[DFT (r2SCAN)] orthorhombic Ca-Bi compound CaBi3 (Cmcm, no. 63): crystal density = 8.64 g cm⁻³, decomposition energy (negative if stable) = 59 meV/atom, cohesive energy (E_coh) = 2.64 eV atom⁻¹, density of states at the Fermi energy = 0.56 per eV per atom
[r2SCAN+rVV10] tetragonal Ba4P2Te (I-42d, no. 122): crystal density = 4.96 g cm⁻³, cohesive energy (E_coh) = 4.18 eV atom⁻¹
[DFT (PBE)] minrecordite (CaZn(CO3)2): crystal density = 3.36 g cm⁻³, decomposition energy (negative if stable) = 1 meV/atom, cohesive energy (E_coh) = 5.59 eV atom⁻¹ [measured: density 3.45 g/cm³ (minrecordite, given as specific gravity)]
[r2SCAN+U] NaCrVF6 (R3): crystal density = 3.43 g cm⁻³, decomposition energy (negative if stable) = 29 meV/atom
[r2SCAN+U] orthorhombic CaVO3 (Pnma, no. 62): crystal density = 4.28 g cm⁻³, decomposition energy (negative if stable) = -7 meV/atom [measured: density 4.291 g/cm³ (perovskite type, X-ray cell volume)]
[DFT (PBE)] WS2 (P31m): crystal density = 6.31 g cm⁻³, decomposition energy (negative if stable) = 111 meV/atom, cohesive energy (E_coh) = 5.56 eV atom⁻¹ [measured: WS2 (P63/mmc): density 7.51 g/cm³, cohesive energy 5.78 eV per atom]
[DFT (PBE)] monoclinic lithium iron fluoride (LiFeF4) (C2, no. 5): crystal density = 3.51 g cm⁻³, decomposition energy (negative if stable) = 36 meV/atom, cohesive energy (E_coh) = 4.28 eV atom⁻¹
[r2SCAN+U] tetragonal VOF2 (I41, no. 80): crystal density = 2.68 g cm⁻³ [measured: VOF2 (phase not stated): density 3.396 g/cm³ (293 K, pycnometry)]
[r2SCAN+U] orthorhombic beryllium nickel manganese oxide (BeNiMnO4) (Pnma, no. 62): crystal density = 5.07 g cm⁻³, decomposition energy (negative if stable) = 48 meV/atom
[DFT (r2SCAN)] trigonal tantalum tungsten carbide (TaWC) (P3m1, no. 156): crystal density = 15.93 g cm⁻³, decomposition energy (negative if stable) = 97 meV/atom, cohesive energy (E_coh) = 8.21 eV atom⁻¹, density of states at the Fermi energy = 0.32 per eV per atom
[r2SCAN+rVV10] orthorhombic CsHgSbS3 (Cmc21, no. 36): crystal density = 5.24 g cm⁻³, decomposition energy (negative if stable) = 58 meV/atom, cohesive energy (E_coh) = 2.88 eV atom⁻¹
[DFT (r2SCAN)] tetragonal scandium rhodium silicide (Sc2RhSi2) (P4/mbm, no. 127): crystal density = 4.99 g cm⁻³, decomposition energy (negative if stable) = 20 meV/atom, cohesive energy (E_coh) = 5.61 eV atom⁻¹, density of states at the Fermi energy = 0.57 per eV per atom
[DFT (PBE)] TbPdZn (P-62m): crystal density = 9.15 g cm⁻³, decomposition energy (negative if stable) = -46 meV/atom, density of states at the Fermi energy = 0.73 per eV per atom
[r2SCAN+rVV10] orthorhombic La-Cu-Au-Ga compound La2CuAuGa4 (Amm2, no. 38): crystal density = 8.11 g cm⁻³, decomposition energy (negative if stable) = 27 meV/atom, cohesive energy (E_coh) = 4.26 eV atom⁻¹, density of states at the Fermi energy = 0.52 per eV per atom
[rev-vdW-DF2] orthorhombic MgCl2·H2O (Pmn21, no. 31): crystal density = 2.02 g cm⁻³
[DFT (r2SCAN)] tetragonal manganese cobalt arsenide (Mn2Co5As) (P4/mmm, no. 123): crystal density = 8.46 g cm⁻³, cohesive energy (E_coh) = 4.26 eV atom⁻¹, density of states at the Fermi energy = 0.37 per eV per atom
[DFT (r2SCAN)] NiCrSe2 (R3m): crystal density = 6.09 g cm⁻³, cohesive energy (E_coh) = 3.82 eV atom⁻¹, density of states at the Fermi energy = 0.501 per eV per atom
[DFT (r2SCAN)] tetragonal potassium sodium iron oxide (K2NaFeO2) (P42/mnm, no. 136): crystal density = 2.57 g cm⁻³, decomposition energy (negative if stable) = 75 meV/atom, cohesive energy (E_coh) = 3.41 eV atom⁻¹
[DFT (r2SCAN)] cubic Sc-Be compound ScBe (Pm-3m, no. 221): crystal density = 2.80 g cm⁻³, cohesive energy (E_coh) = 3.97 eV atom⁻¹, density of states at the Fermi energy = 0.695 per eV per atom
[r2SCAN+rVV10] rhombohedral nickel zirconium iodide (NiZrI6) (R3, no. 146): crystal density = 5.26 g cm⁻³, decomposition energy (negative if stable) = 12 meV/atom, cohesive energy (E_coh) = 3.23 eV atom⁻¹
[DFT (r2SCAN)] trigonal U7As2N10 (P-3m1, no. 164): crystal density = 11.50 g cm⁻³, cohesive energy (E_coh) = 6.41 eV atom⁻¹, density of states at the Fermi energy = 0.55 per eV per atom
[DFT (r2SCAN)] orthorhombic Ag4SeS (Amm2, no. 38): crystal density = 7.10 g cm⁻³, decomposition energy (negative if stable) = 16 meV/atom, cohesive energy (E_coh) = 2.94 eV atom⁻¹ [measured: Ag4SeS (aguilarite, P21/c): density 7.6 g/cm³]
[r2SCAN+U] Co3RuO6 (R3): crystal density = 6.26 g cm⁻³, decomposition energy (negative if stable) = 63 meV/atom
[r2SCAN+U] cobalt blue (CoAl2O4): crystal density = 4.41 g cm⁻³, decomposition energy (negative if stable) = -55 meV/atom [measured: density 4370 kg/m³ (291 K)]